Calculated properties

crystal, case, method, remark, highest harmonic vibrational wavenumber of the guest in the rigid glass [cm⁻¹], 2nd highest harmonic frequency of the guest (host atoms fixed) [cm⁻¹], harmonic wavenumber ν̃ of the 3rd highest guest mode in a rigid glass matrix [cm⁻¹], "ω_harm of the guest (4th highest mode, fixed host) [cm⁻¹]", "ω_harm of the guest (5th highest mode, fixed host) [cm⁻¹]", "ω_harm of the guest (6th highest mode, fixed host) [cm⁻¹]"
amorphous GeS2, "one H2O molecule, at one cell's bottleneck, centred 1.6 Å from the nearest atom of the undisturbed glass, closest contact H to S 2.27 Å, at the transition state", r²SCAN+rVV10, a learned potential made the glass; a lower path may be missing, 3760, 3650, 1600, 390, 360, 240